ZrP2O6F2 in P-3m1, trigonal by SevenNet-0+D3(BJ) (machine-learned potential) (remark: without LO-TO splitting) -> highest phonon wavenumber at q = 0 (without LO–TO splitting) 1086 cm⁻¹
Cs2AuH5 in I4mm, tetragonal by MS2 -> hole effective mass (harmonic mean over directions) 1.565 m_e
ScAu2Ga7 in I4/mmm, tetragonal by DFT-PBEsol -> mean atomic volume 18 Å³ per atom
LaPt3B in P4mm, tetragonal by WC -> calculated energy band gap 0.0 eV
Ru2BC3 in Fmm2 by DFT-r2SCAN -> density of states N(E) averaged over approximately E_F ± 0.4 eV 0.518 states/eV per atom, shear modulus (VRH average) 123.5 GPa, VRH Young's modulus 316.0 GPa, ν_H 0.279, longitudinal wave speed c_L in a polycrystal 7.252 km s⁻¹, aggregate shear-wave velocity V_S 4.012 km s⁻¹
ordered Hf2Fe2AuRhAl0.5In1.5 in Fmm2, orthorhombic by DFT-r2SCAN -> mean atomic volume 17 Å³ per atom
ordered Cs2Zn0.5Cd0.5SbH in Pm, monoclinic, -0.5% uniaxial strain along [001] by DFT-r2SCAN -> elastic strain energy 0.053 meV per atom, σ_uniaxial (tensile > 0) -0.066 GPa
α-trizinc diphosphide in P4_2/nmc, tetragonal, at 10 GPa by DFT-r2SCAN -> lattice parameter a 7.758 angstrom, c 10.92 angstrom, density 5.217 g/cc, nearest-neighbor distance averaged over all atoms 2.284 angstrom, shortest bond length from Zn to its first coordination sphere 2.267 angstrom, distance from Zn to its farthest first-shell neighbor 2.476 angstrom [experimental value: Zn3P2 (P42/nmc) at ambient pressure: density = 4.55 g/cm³ (288 to 298 K); Zn3P2 (tetragonal, Zn3P2 type (D5_9), P42/nmc) at ambient pressure: a = 8.113, c = 11.47 Å (single crystal, single-crystal X-ray diffraction)]